Calculations on a surface In atom (bonded to 5 O, and to O of the adsorbate; 1.2 Å below the adsorbate-free surface's top heavy atom) beside the adsorbed product of the step O-ZrCl3* + H2O → O-ZrCl2(OH)* + HCl (earlier: ZrCl4 binds at O-H and loses Cl as HCl) on a-InGaZnO₄ with OH coverage of 6.9 nm⁻² (adsorbed at a surface density of 0.86 × 10¹⁴ per cm²) with HSE06 ΔSCF on r2SCAN+rVV10 geometries (remark: its lab check passed, but had no case like this; one small patch, and a learned potential made the glass; the surface is metastable, as it has a lower form; its calibration, in a metal, may not carry over; the product may have lower forms) yield an In 3d5/2 BE (vs. E_vac of the adsorbate-free surface, one-point calibration to experiment) of 449.26 eV.

Calculations on a surface In atom (bonded to 5 O; 1.5 Å below the surface's top heavy atom; one of 6 alike) of surface-fluorinated bixbyite In₂O₃(111) (3.4 F_br/nm²) with r2SCAN ΔSCF on r2SCAN+rVV10 geometries (remark: its lab check passed, but had no case like this; its calibration, in a metal, may not carry over) yield an In 3d5/2 BE (vs. E_vac, one-point calibration to experiment) of 450.27 eV.